DFT results

formula & space group & case & functional & remark & ΔE$_f$ [eV atom⁻¹] \\
\hline
Mg$_2$AuAg & Fm$\bar{3}$m & starting from the I4/mmm structure & PET-OMAD-S (machine-learned potential) & - & -0.44 \\
ScTi$_2$InC & P4/mmm & - & optB88-vdW & - & -0.63 \\
CdZnO$_2$ & P$\bar{4}$m2 & - & PBEsol & - & -1.23 \\
Nb$_2$IrCo$_3$ & R$\bar{3}$m & - & PBEsol & - & -0.26 \\
In$_2$AlGaP$_2$Sb$_2$ & Cm & - & PBEsol & - & -0.18 \\
MnPt$_8$ & I4/mmm & - & MACE-MPA-0 (machine-learned potential) & - & -0.18 \\
TiMoSi$_2$C$_4$ & P3m1 & - & vdW-DF2 & - & -0.01 \\
CaHfCu$_2$ & P4/mmm & - & WC & - & -0.08 \\
Ba$_2$SrMg$_2$Sb$_4$ & C2/m & - & r²SCAN+rVV10 & - & -1.07 \\
LiCuGa$_2$SeS$_3$ & P1 & - & SevenNet-0 (machine-learned potential) & - & -0.78 \\
Cs$_2$InAs & Amm2 & - & SCAN+rVV10 & - & -0.45 \\
ZrSn3Te8 & R-3m & - & LDA & doubtful: it includes the strain energy of another functional's geometry & -0.23 \\
HfMo$_2$N & P4/nmm & - & PBEsol & - & -0.93 \\
Nb$_2$WAlC$_2$ & P6$_3$mc & - & LDA & - & -0.47 \\
Mg4PAsI2 & P2/m & - & PBEsol & - & -0.83 \\
La$_2$CuAuZn$_4$SnGe & Amm2 & - & AM05 & doubtful: it includes the strain energy of another functional's geometry & -0.49 \\
Ta2WNb3 & Amm2 & - & PET-MAD-S 1.6 (machine-learned potential) & - & -0.01 \\
InGa$_4$P$_5$ & I$\bar{4}$m2 & - & PET-OMat-S+D3(BJ) (machine-learned potential) & - & -0.35 \\
In$_3$AlN$_3$As & Cm & - & r2SCAN & - & -0.22 \\
Ir$_2$CdAl & P4/mmm & - & BLYP & - & -0.42 \\
ZnHgS2 & I-42d & - & optB88-vdW & - & -0.60 \\
ordered In$_{0.75}$Al$_{0.25}$Bi & P$\bar{4}$3m, cubic & - & LDA & doubtful: it includes the strain energy of another functional's geometry & 0.02 \\
CuIn$_2$AsSe$_2$ & I$\bar{4}$m2 & - & SOGGA & - & -0.29 \\
Al$_5$P$_3$As$_2$ & Cm & - & MACE-MPA-0 (machine-learned potential) & - & -0.57 \\
Na$_2$SeI$_4$ & I4/mmm & - & LAK & - & -0.87 \\
CoAl$_2$ & Fm$\bar{3}$m & - & OFR2 & - & -0.29 \\
In$_6$AlN$_7$ & I$\bar{4}$m2 & - & PBEsol & doubtful: two programs disagree under PBEsol & -0.17 \\
Zr2NbC & P-6m2 & - & HSE06 & - & -0.44 \\
Mg$_2$SnGeO$_6$ & C2/m & - & r²SCAN+D3(BJ) & - & -2.23 \\
Ti$_2$Sn$_2$Te$_3$SSe$_4$ & P1 & - & r2SCAN & - & -0.58 \\
Ag$_2$CuSbSe$_4$ & I$\bar{4}$2m & - & PBEsol+D3(BJ) & doubtful: it includes the strain energy of another functional's geometry & 0.03 \\
CdCuOS & P4/nmm & - & WC & doubtful: it includes the strain energy of another functional's geometry & -0.45 \\